Calculations on the oxidation of the Ge–Si bond in the SiGe cluster model Ge(GeH3)2(OH)-SiH3 by H2O2 in aqueous solution (stepwise oxidative pathway, 1 M etchant, 3 added explicit waters) with LC-ωPBE-D3(BJ)/SMD//B3LYP-D4 (remark: this method missed its lab check) yield a ΔG(separated reactants → reactant complex) at 25 °C of 21.5 kJ mol⁻¹, a G_rel of the 1st TS (Si–O formation with 2-fold H transfer, 25 °C, separated reactants as reference) of 85.2 kJ mol⁻¹, a ΔG(INT) vs. separated reactants (bond intact, 25 °C) of 73.3 kJ mol⁻¹, a Gibbs energy of the second transition state relative to the separated reactants (Ge-O forms, Ge-Si breaks, O-O breaks and 2 H transfers, 25 °C) of 125.6 kJ/mol and a Gibbs free energy of the product complex relative to the separated reactants at 25 °C of -422.7 kJ mol⁻¹.
Calculations on the oxidation of the Ge–Si bond in the SiGe cluster model GeH(SiH3)F-SiH3 by H2O2 in aqueous solution (stepwise oxidative pathway, 1 M etchant, 3 added explicit waters) with ωB97M-V/C-PCM//B3LYP-D4 (remark: this method missed its lab check) yield a ΔG(separated reactants → reactant complex) at 25 °C of 23.3 kJ mol⁻¹, a ΔG(IM1) vs. separated reactants (bond intact, 25 °C) of 81.6 kJ mol⁻¹, a free energy of INT2 (bond broken, no replacement group bound) with respect to the isolated reactants at 25 °C of 71.8 kJ mol⁻¹, a Gibbs energy of the third transition state relative to the separated reactants (Ge-O forms, O-O breaks and 2 H transfers, 25 °C) of 106.3 kJ/mol and a Gibbs free energy of the product complex relative to the separated reactants at 25 °C of -432.1 kJ mol⁻¹.
Calculations on the aqueous cleavage of the Si-N bond of SiF3-NHSiH3 (a cluster model of silicon nitride) by water (helped by NH4⁺) (3 further explicit waters, etchant at 1 mol/L, associative path) with ωB97M-V/SMD//B3LYP-D4 (remark: this method missed its lab check) yield a ΔG(separated reactants → reactant complex) at 25 °C of 27.3 kJ mol⁻¹, a G_rel of the 1st TS (forming Si–O bond, 25 °C, zero at separated reactants) of 31.5 kJ mol⁻¹, a ΔG of the first intermediate (adduct) vs. separated reactants at 25 °C of 17.7 kJ mol⁻¹, a ΔG(separated reactants → adduct Int2) at 25 °C of 27.6 kJ mol⁻¹, a ΔG(INT3, adduct) vs. separated reactants at 25 °C of -11.5 kJ mol⁻¹ and a Gibbs free energy of the product complex relative to the separated reactants at 25 °C of -39.9 kJ mol⁻¹.
Calculations on the aqueous cleavage of the Si-O bond of Si(CH3)2-O in the ring Si(CH3)2O(SiH2O)2 (a cluster model of a low-k organosilicate) by water (+3 explicit H2O, pure H2O, direct, no adduct) with r2SCAN-D4/SMD//B3LYP-D4 (remark: this method missed its lab check) yield a ΔG(separated reactants → reactant complex) at 25 °C of 23.6 kJ mol⁻¹, a ΔG(separated reactants → TS, 25 °C) for concerted Si–O bond formation and cleavage with 4 H transfers of 120.6 kJ mol⁻¹ and a Gibbs free energy of the product complex relative to the separated reactants at 25 °C of 4.5 kJ mol⁻¹.
With ωB97M-V/C-PCM//B3LYP-D4, we obtain for the aqueous cleavage of the Si-N bond of Si(NHSiH3)3-NH2 (a cluster model of silicon nitride) by HO2⁻ (keeping its O-O bond) (1 M etchant, 3 more waters treated explicitly, associative channel) (remark: this method missed its lab check) a ΔG(separated reactants → reactant complex) at 25 °C of 15.6 kJ mol⁻¹, a G_rel of the 1st TS (forming Si–O bond, 25 °C, zero at separated reactants) of 53.6 kJ mol⁻¹, a ΔG of the first intermediate (adduct) vs. separated reactants at 25 °C of 31.6 kJ mol⁻¹, a Gibbs free energy of the second transition state (H transfer) relative to the separated reactants at 25 °C of 57.1 kJ mol⁻¹, a ΔG(separated reactants → adduct Int2) at 25 °C of 15.7 kJ mol⁻¹ and a Gibbs free energy of TS3 (Si-O bond formation) relative to the separated reactants at 25 °C of 53.1 kJ mol⁻¹.
With LC-ωPBE-D3(BJ)/SMD//B3LYP-D4, we obtain for the Ge-H cleavage reaction between F⁻(aq) and the Ge(SiH3)3-H cluster model of SiGe (direct reaction in 1 M etchant without forming an adduct, 3 extra explicit solvent waters) (remark: this method missed its lab check) a ΔG(separated reactants → reactant complex) at 25 °C of 37.4 kJ mol⁻¹, a Gibbs energy of the first transition state relative to the separated reactants (Ge-F forms, Ge-O forms and Ge-H breaks, 25 °C) of 192.7 kJ/mol, a Gibbs energy with respect to the infinitely separated reactants of the intermediate with the bond cleaved and a new group attached to the centre at 25 °C of 194.5 kJ mol⁻¹, a Gibbs free energy of the second transition state (H transfer) relative to the separated reactants at 25 °C of 195.7 kJ mol⁻¹ and a Gibbs free energy of the product complex relative to the separated reactants at 25 °C of 68.0 kJ mol⁻¹.
Calculations on the acid-hydrolytic rupture of the Si–N linkage of Si(NH2)F2-NHSiH3 (a molecular model of silicon nitride) by H3O⁺ in aqueous media (1 M etchant, 3 more waters treated explicitly, associative channel) with PBE0-D3(BJ)/SMD//B3LYP-D4 (remark: this method missed its lab check) yield a ΔG(separated reactants → reactant complex) at 25 °C of 24.3 kJ mol⁻¹, a G_rel of the 1st TS (forming Si–O bond, 25 °C, zero at separated reactants) of 38.4 kJ mol⁻¹, a ΔG of the first intermediate (adduct) vs. separated reactants at 25 °C of -10.6 kJ mol⁻¹, a ΔG(separated reactants → adduct Int2) at 25 °C of -14.3 kJ mol⁻¹, a Gibbs energy ΔG of transition state 3 (involving 2 hydrogen transfers) at 25 °C referenced to the reactants at infinite separation of -8.3 kJ mol⁻¹ and a ΔG(INT3, adduct) vs. separated reactants at 25 °C of -34.8 kJ mol⁻¹.
With ωB97M-V/SMD//B3LYP-D4, we obtain for the aqueous-phase peroxyacetic acid oxidation of the Ge-H bond in a Ge(SiH3)3-H cluster representing SiGe (oxidation by a one-step mechanism, 1 mol dm⁻³ etchant, 3 explicit water molecules added) (remark: this method missed its lab check) a ΔG(separated reactants → reactant complex) at 25 °C of 24.2 kJ mol⁻¹ and a Gibbs free energy of the product complex relative to the separated reactants at 25 °C of -329.7 kJ mol⁻¹.